{"formula": "clean Mo(110) surface versus an a-SiO₂ surface with 4.1 OH groups per nm²", "case": "initial uptake of MoOF4 with no inhibitor, precursor at 10 Pa", "xc": "transition-state theory on optB88-vdW//r2SCAN+rVV10 (no better than guessing on published processes)", "remark": "r2SCAN+rVV10 missed its lab check on sticking probabilities; first steps on ideal surfaces, not a film's selectivity; one patch of a glass that a learned potential made; the slab has a lower form; this approach missed its lab check on selectivity; uptake on Mo(110) may be too high", "base-10 logarithm of the uptake rate on Mo(110) relative to SiO₂ at 250 °C": 0.1, "base-10 logarithm of the uptake rate on Mo(110) relative to SiO₂ at 400 °C": 0.8, "base-10 logarithm of the uptake rate on Mo(110) relative to SiO₂ at 550 °C": 1.5}